[r2SCAN meta-GGA] a-InGaZnO4 at a low density of 4.75 g/cm³, O atom (bonded to 3 In; 3.60 Å from the defect) at interstitial H (charge -1; as a hydroxyl; nearest metals Zn at 2.4 Å, In at 2.5 Å, Zn at 2.5 Å, Zn at 2.9 Å and Ga at 3.1 Å) (remark: not checked against measurements; a learned potential made the glass; metals trap two of the electrons, and in HSE06 such forms are almost never as stable as charge +1; without the cell's charged background, about 0.2 eV higher per unit of positive charge; with the core hole its sign may differ): initial-state O 1s binding-energy shift (relative to its element's mean in the defect-free film) = -0.02 eV, initial-state O 1s binding-energy shift (relative to the same atom without the defect) = 0.05 eV